[r2SCAN shifted to the HSE06 gap] Li2PuSe3 (space group C2/m): computed absorption onset relative to the band gap = 0.20 eV, threshold energy for direct absorption of 10 per micrometer = 1.63 eV, α_direct at λ = 589 nm = 19 per μm, ideal solar cell efficiency for a 0.5 μm thick absorber with direct absorption only = 27.6 %
[r2SCAN+rVV10 shifted to the HSE06 gap] FeIn2TeSe3 (space group P1): computed absorption onset relative to the band gap = 0.01 eV, threshold energy for direct absorption of 10 per micrometer = 2.82 eV, α_direct at λ = 589 nm = 3.2 per μm, ideal solar cell efficiency for a 0.5 μm thick absorber with direct absorption only = 22.2 %